crystal, case, theory, remark, ¹⁷O quadrupole coupling C_Q (eQV_zz/h) [MHz]
reduced-density amorphous InGaZnO4 (ρ = 5.24 g cm⁻³), "O atom (bonded to 2 In, 1 Ga and 1 Zn; 2.86 Å from the defect) at an O vacancy holding one H (charge +1; as H on metal; the missing O was bonded to 2 In and 2 Zn; nearest metals Zn at 1.7 Å, In at 2.3 Å, Zn at 2.4 Å, In at 2.8 Å and Zn at 4.3 Å)", HSE06 on r2SCAN geometries, such values missed their lab check; a learned potential made the glass; includes a lasting rearrangement of the glass, 2.68